Computed values

a-Si₃N₄ with 4.3 NH₂/nm² and 4.3 NH/nm², reaction [CHO2]* + Ru(EtCp)2 → EtCp* + [CHO2]Ru(EtCp) (Ru(EtCp)2 = bis(ethylcyclopentadienyl)ruthenium) at a full inhibitor layer of HCOOH (bound by HCOOH + NH2* → CHO2* + NH3; 4.3 per nm²), 1.16 nm² surface unit cell, gas-phase pressure of 10 Pa / transition-state theory on rev-vdW-DF2//r2SCAN+rVV10 (remark: not checked against measurements; a higher saddle may lie on the way; from a constrained structure, not a true saddle; its edge-sharing tetrahedra may be unusually reactive; one patch of a glass that a learned potential made; the slab has a lower form; with estimated vibrations) / log10 of the rate constant from the adsorbed state in s⁻¹ at 250 °C -26.3
SiOCH, modeled as methylated amorphous SiO₂ with 2.8 Si-CH₃ and 1.4 OH per nm², reaction OH* + Si(nBu)(OH)3 → C4H11O3Si* + H2O (Si(nBu)(OH)3 = butyltrihydroxysilane), 1.45 nm² surface unit cell, gas-phase pressure of 10 Pa / transition-state theory on rev-vdW-DF2//r2SCAN+rVV10 (remark: this method missed its lab check on sticking probabilities; one patch of a glass that a learned potential made; the slab may have a lower form; with estimated vibrations) / log10 of the rate constant from the adsorbed state in s⁻¹ at 250 °C -0.7
amorphous Al₂O₃ with 7.2 OH/nm², reaction [C4H10Si]H* + MoCl5 → [C4H10Si]MoCl4* + HCl at a full inhibitor layer of butylsilane (bound by SiH3(nBu) + H* → SiC4H11* + H2; 2.7 per nm²), less one molecule per cell,, 1.11 nm² surface unit cell, gas-phase pressure of 10 Pa / transition-state theory on rev-vdW-DF2//r2SCAN+rVV10 (remark: not checked against measurements; one patch of a glass that a learned potential made; the slab has a lower form; with estimated vibrations) / log10 of the rate constant from the adsorbed state in s⁻¹ at 400 °C 5.0